{"compound": "BaRa3Te4", "space_group": "Pm-3m", "method": "HSE06", "density [g/cm³]": 5.912, "mean distance to the nearest neighbour [Å]": 3.597, "lattice constant a [Å]": 7.194, "mean distance from Ra to its 6 nearest neighbours [Å]": 3.597, "mean distance from Ba to its 6 nearest neighbours [Å]": 3.597}
{"compound": "ZrNbMn4", "space_group": "P-3m1", "system": "(10-10) facet, 4.2 Å slab", "method": "r2SCAN", "mean distance to the nearest neighbour [Å]": 2.554, "distance between the film's outermost nuclei [Å]": 3.351, "shortest distance between two atoms [Å]": 2.409}
{"compound": "Pt3Ag2", "space_group": "P1", "method": "HSE12", "density of states within about 0.4 eV of the Fermi level [states/eV per atom]": 0.496}
{"compound": "Cs2HgSnTe4", "space_group": "I-42m", "method": "PBEsol", "lowest optical phonon at the zone centre (negative if imaginary) [cm⁻¹]": 26.70}
{"compound": "Heusler TiCu2Al", "system": "antimony on the copper site, on 1 of 16 sublattice sites", "method": "PBEsol", "density of states within about 0.4 eV of the Fermi level [states/eV per atom]": 0.529}
{"compound": "ZrSnSe4", "space_group": "Cmc21", "system": "2D sheet, 1L", "method": "HSE06+D3(BJ)", "calculated smallest direct gap [eV]": 1.551}
{"compound": "Hf4ZrAl", "space_group": "P-6", "method": "r2SCAN", "density of states within about 0.4 eV of the Fermi level [states/eV per atom]": 0.749, "energy of mixing from Hf5Al and Zr5Al in the P-62m structure [meV/atom]": 3.493}
{"compound": "HgSb2", "space_group": "I41/amd", "system": "(110) surface, 4.1 Å film", "method": "r2SCAN", "electron affinity [eV]": 3.54}
{"compound": "Ti5Se4", "space_group": "I4/m", "system": "lead on the titanium site (7-fold site), on 1 of 15 sublattice sites", "method": "PET-OMat-S (machine-learned potential)", "substitution energy [eV]": 3.51}
{"compound": "TiTaNb3", "space_group": "C2/m", "method": "PBEsol", "calculated band gap [eV]": 0.00}
{"compound": "Sc2Ga8Al", "space_group": "P4/mmm", "system": "neutral Al vacancy, 44-atom cell", "method": "HSE06", "density of states within about 0.4 eV of the Fermi level [states/eV per atom]": 0.286}
{"compound": "Mg2NiGa3", "system": "(010) film, about 8 Å thick (on the ordered crystal's own axes), with Li for the outermost Mg", "method": "r2SCAN", "work function [eV]": 3.30}
{"compound": "Y2Co3Ge", "space_group": "P63/mmc", "system": "neutral cobalt on the germanium site, pure-element reservoirs, 36-atom supercell", "method": "MACE-MPA-0 (machine-learned potential)", "defect formation energy [eV]": 1.44}
{"compound": "ordered Cd0.25Zn0.75O", "space_group": "I-42m", "system": "(100) facet, 9.4 Å slab", "method": "PBEsol", "electron affinity [eV]": 6.05}
{"compound": "Zr2VCo3", "space_group": "R-3m", "system": "neutral vacancy on the zirconium sublattice, 24-site supercell", "method": "PBEsol", "density of states within about 0.4 eV of the Fermi level [states/eV per atom]": 0.959}
{"compound": "CrPd3Cu3", "system": "slab cut parallel to the (0001) plane, roughly 11 angstroms thick, using the ordered phase's crystallographic axes, outermost chromium atoms replaced by manganese", "method": "HISS", "density of states within about 0.2 eV of the Fermi level [states/eV per atom]": 0.250, "spin polarisation near the Fermi level [%]": 22.53, "largest spin moment on one atom [μB]": 4.503}
{"compound": "ordered HfS0.75Se1.25", "space_group": "P3m1", "system": "tellurium on the selenium site (site 4 of 5), on 1 of 20 sublattice sites", "method": "HSE06+D3(BJ)", "calculated widest gap near the Fermi level [eV]": 0.746, "calculated gap between filled and empty levels [eV]": 0.746}
{"compound": "SrAg2GaSn", "space_group": "Imm2", "method": "r2SCAN+SOC", "energy of formation [eV per atom]": -0.35}
{"compound": "RaAgSF", "space_group": "P4/nmm", "method": "TASK", "mean electron mass [electron masses]": 0.42}
{"compound": "CaAg2Sn2", "space_group": "Fmmm", "method": "r2SCAN", "lattice constant a [Å]": 6.398, "lattice constant b [Å]": 6.415, "lattice constant c [Å]": 11.93, "density [g/cm³]": 6.691, "mean distance to the nearest neighbour [Å]": 2.912, "mean distance from Sn to its 5 nearest neighbours [Å]": 2.772}
{"compound": "Al2O3 (aluminum(III) oxide)", "space_group": "C2/c", "system": "(110) facet, 9.3 Å slab", "experiment": "Al2O3 (phase not stated): electron affinity = 1.92 eV", "method": "optPBE-vdW", "electron affinity [eV]": 4.11}
{"compound": "Eu2CN2Cl2", "space_group": "C2/m", "method": "LDA+U", "net moment [μB per atom]": 2.00}
{"compound": "SrBiAs", "space_group": "Cmcm", "system": "neutral vacancy on the bismuth sublattice, pure-element reservoirs, 30-atom supercell", "method": "PBEsol", "remark": "doubtful", "defect formation energy [eV]": 0.76}
{"compound": "SrIrCoB2", "space_group": "I-4m2", "system": "(100) facet, 7.5 Å slab", "method": "r2SCAN+rVV10", "remark": "doubtful", "density of states within about 0.2 eV of the Fermi level [states/eV per atom]": 0.380}
{"compound": "L12 Fe3Pt", "space_group": "Pm-3m", "system": "gold on the platinum site, on 1 of 8 sublattice sites", "method": "HSE06", "remark": "doubtful: it includes the strain energy of another functional's geometry", "substitution energy [eV]": 0.04}
{"compound": "FeGe5N6O3", "space_group": "P1", "system": "mid pair", "method": "PBE0", "remark": "doubtful", "calculated widest gap near the Fermi level [eV]": 2.160}
{"compound": "Cu5Al", "space_group": "P-62m", "system": "(10-10) facet, 15.3 Å slab", "method": "r2SCAN+D4", "density of states within about 0.2 eV of the Fermi level [states/eV per atom]": 0.332}
{"compound": "WMo5N6", "space_group": "R32", "system": "neutral vacancy on the molybdenum sublattice (site 3 of 3), 48-site supercell", "method": "r2SCAN+SOC", "density of states within about 0.4 eV of the Fermi level [states/eV per atom]": 0.492}
{"compound": "RbLaS2", "space_group": "R-3m", "system": "(11-20) facet, 6.4 Å slab", "method": "WC", "surface energy [J/m²]": 0.77}
{"compound": "InGa2BAs4", "space_group": "R3m", "system": "(11-20) facet, 7.8 Å slab", "method": "r2SCAN+D3(BJ)", "remark": "doubtful: it includes the strain energy of another functional's geometry", "surface energy [J/m²]": 0.57}
{"compound": "PdNiSn2", "space_group": "P-3m1", "system": "(10-10) surface, 10.4 Å film", "method": "r2SCAN", "mean distance to the nearest neighbour [Å]": 2.592, "distance between the film's outermost nuclei [Å]": 9.011, "shortest distance between two atoms [Å]": 2.554}
{"compound": "EuFe2P2", "space_group": "I4/mmm", "system": "neutral iron on the europium site, pure-element reservoirs, 25-atom supercell", "method": "PBEsol", "defect formation energy [eV]": 4.30}